Calculated properties

At the LAK on r2SCAN geometries level, an H atom (of a hydroxyl; nearest O at 1.002 and 1.71 Å; its O has In at 2.20 Å (which has 6 O), In at 2.21 Å (5 O)) at interstitial H (charge +1; as a hydroxyl; nearest metals In at 2.4 Å, In at 2.6 Å, Ga at 3.0 Å, In at 3.1 Å and In at 3.3 Å) in amorphous 3:2:1 indium-gallium-zinc oxide (remark: such values missed their lab check, which had only other elements; a learned potential made the glass) shows a C_Q(²H) of 0.189 MHz and an asymmetry ηQ of the quadrupole coupling tensor of 0.13. According to HSE06 on r2SCAN geometries, an H atom (neighbours Ga at 1.55 Å (which has 4 O), Ga at 1.73 Å (5 O); nearest O at 2.28 and 2.33 Å) at interstitial H (charge -1; as H on metal; nearest metals Ga at 1.5 Å, Ga at 1.7 Å, Ga at 2.9 Å, In at 3.0 Å and In at 3.3 Å) in amorphous In-Ga-O with In:Ga = 1:1 (remark: such values missed their lab check, which had only other elements; a learned potential made the glass; usually not the lowest form at this charge) has a C_Q(²H) of 0.108 MHz and an asymmetry ηQ of the quadrupole coupling tensor of 0.18. At the LAK on r2SCAN geometries level, an H atom (of a hydroxyl; nearest O at 1.007 and 1.56 Å; its O has Ga at 1.89 Å (which has 4 O), Zn at 2.02 Å (4 O), Zn at 2.20 Å (5 O)) at interstitial H (charge +1; as a hydroxyl; nearest metals Ga at 2.4 Å, Zn at 2.5 Å, Zn at 2.5 Å, Ga at 2.6 Å and Ga at 2.8 Å) in amorphous Ga-Zn-O with Ga:Zn = 5:1 (remark: such values missed their lab check, which had only other elements; a learned potential made the glass) shows a C_Q(²H) of 0.169 MHz and an asymmetry ηQ of the quadrupole coupling tensor of 0.04. At the HSE06 on r2SCAN geometries level, an H atom (of a hydroxyl; nearest O at 1.026 and 1.50 Å; its O has Zn at 1.96 Å (which has 3 O), Zn at 2.02 Å (4 O), Zn at 2.04 Å (4 O)) at an O vacancy holding two H (charge +2; as one H on metal and a hydroxyl; the missing O was bonded to 4 Zn; nearest metals Zn at 1.7 Å, Zn at 2.0 Å, Zn at 2.2 Å, Zn at 2.6 Å and In at 3.1 Å) in amorphous In-Zn-O with In:Zn = 1:5 (remark: such values missed their lab check, which had only other elements; a learned potential made the glass; includes a lasting rearrangement of the glass) shows a C_Q(²H) of 0.139 MHz and an asymmetry ηQ of the quadrupole coupling tensor of 0.09. At the r2SCAN level, an H atom (of a hydroxyl; nearest O at 0.986 and 1.77 Å; its O has Ga at 2.00 Å (which has 5 O), In at 2.19 Å (5 O), In at 2.40 Å (6 O)) at interstitial H (charge +1; as a hydroxyl; nearest metals Ga at 2.5 Å, In at 2.6 Å, Ga at 2.6 Å, In at 2.7 Å and In at 2.9 Å) in amorphous In-Ga-O with In:Ga = 1:2 (remark: such values missed their lab check, which had only other elements; a learned potential made the glass) shows a C_Q(²H) of 0.228 MHz and an asymmetry ηQ of the quadrupole coupling tensor of 0.01. At the r2SCAN level, an H atom (of a hydroxyl; nearest O at 0.983 and 1.76 Å; its O has Ga at 1.83 Å (which has 4 O)) at interstitial H (charge -1; as a hydroxyl; nearest metals Ga at 2.3 Å, Ga at 2.5 Å, Ga at 2.6 Å, Ga at 2.7 Å and Ga at 2.7 Å) in amorphous In-Ga-O with In:Ga = 1:5 (remark: such values missed their lab check, which had only other elements; a learned potential made the glass; metals trap two of the electrons, and in HSE06 such forms are almost never as stable as charge +1; includes a lasting rearrangement of the glass) shows a C_Q(²H) of 0.230 MHz and an asymmetry ηQ of the quadrupole coupling tensor of 0.05. At the HSE06 on r2SCAN geometries level, an H atom (of a hydroxyl; nearest O at 0.970 and 2.91 Å; its O has Ga at 2.02 Å (which has 4 O), Zn at 2.03 Å (4 O), Zn at 2.24 Å (5 O); H at 1.88 Å) at an O vacancy holding two H (charge +2; as one H on metal and a hydroxyl; the missing O was bonded to 1 Ga and 3 Zn; nearest metals Ga at 1.7 Å, Zn at 2.3 Å, Zn at 2.8 Å, Zn at 3.0 Å and Zn at 3.4 Å) in amorphous Ga-Zn-O with Ga:Zn = 1:2 (remark: such values missed their lab check, which had only other elements; a learned potential made the glass) shows a C_Q(²H) of 0.290 MHz and an asymmetry ηQ of the quadrupole coupling tensor of 0.02. At the r2SCAN level, an H atom (of a hydroxyl; nearest O at 0.978 and 1.91 Å; its O has Ga at 1.88 Å (which has 4 O), Ga at 1.96 Å (6 O)) at interstitial H (charge +1; as a hydroxyl; nearest metals Ga at 2.4 Å, Ga at 2.5 Å, Ga at 2.5 Å, Ga at 2.6 Å and Ga at 3.0 Å) in amorphous form of Ga2O3 (remark: such values missed their lab check, which had only other elements; a learned potential made the glass) shows a C_Q(²H) of 0.247 MHz and an asymmetry ηQ of the quadrupole coupling tensor of 0.07. According to LAK on r2SCAN geometries, an H atom (neighbours In at 1.83 Å (which has 4 O); nearest O at 2.41 and 2.62 Å; H at 1.44 Å) at two interstitial H from a split H2 (charge 0; as one H on metal and a hydroxyl; the metals nearest to either H are In at 1.8 Å, Ga at 2.6 Å, In at 2.7 Å, In at 2.7 Å and In at 2.8 Å) in amorphous In-Ga-O with In:Ga = 2:1 (remark: such values missed their lab check, which had only other elements; a learned potential made the glass) has a C_Q(²H) of 0.042 MHz and an asymmetry ηQ of the quadrupole coupling tensor of 0.32. According to r2SCAN, an H atom (neighbours Zn at 1.60 Å (which has 3 O), In at 1.82 Å (5 O); nearest O at 2.37 and 2.43 Å) at interstitial H (charge -1; as H on metal; nearest metals Zn at 1.6 Å, In at 1.8 Å, Zn at 2.4 Å, Zn at 2.9 Å and Zn at 3.1 Å) in amorphous In-Zn oxide (In:Zn = 1:2) (remark: such values missed their lab check, which had only other elements; a learned potential made the glass; usually not the lowest form at this charge) has a C_Q(²H) of 0.099 MHz and an asymmetry ηQ of the quadrupole coupling tensor of 0.11. According to HSE06 on r2SCAN geometries, an H atom (of a hydroxyl; nearest O at 0.974 and 1.99 Å; its O has Ga at 2.00 Å (which has 5 O), Zn at 2.04 Å (4 O), In at 2.35 Å (6 O)) at interstitial H (charge +1; as a hydroxyl; nearest metals Ga at 2.4 Å, In at 2.5 Å, Zn at 2.6 Å, Zn at 2.7 Å and In at 3.2 Å) in amorphous In-Ga-Zn oxide (In:Ga:Zn = 2:1:3) (remark: such values missed their lab check, which had only other elements; a learned potential made the glass; includes a lasting rearrangement of the glass) has a C_Q(²H) of 0.274 MHz and an asymmetry ηQ of the quadrupole coupling tensor of 0.04. According to HSE06 on r2SCAN geometries, an H atom (neighbours Ga at 1.54 Å (which has 3 O); nearest O at 2.56 and 2.59 Å) at an O vacancy holding one H (charge -1; as H on metal; the missing O was bonded to 1 In and 2 Ga; nearest metals Ga at 1.7 Å, In at 1.8 Å, Ga at 2.1 Å, Ga at 3.0 Å and Ga at 3.5 Å) in amorphous 2:3:1 indium-gallium-zinc oxide (remark: such values missed their lab check, which had only other elements; a learned potential made the glass; the structure isn't a minimum in HSE06; metals trap two of the electrons, and in HSE06 such forms are almost never as stable as charge +1; includes a lasting rearrangement of the glass) has a C_Q(²H) of 0.083 MHz and an asymmetry ηQ of the quadrupole coupling tensor of 0.03.